Computed values

r²SCAN gives MnNi3Ge2 in P63/mmc, hexagonal a ρλ along the worst axis of 20.4 ×10⁻¹⁶ Ω m².

r2SCAN+rVV10 predicts that Cs2GeCl4 in I4/mmm, tetragonal has an effective mass of electrons of 0.33 m_e.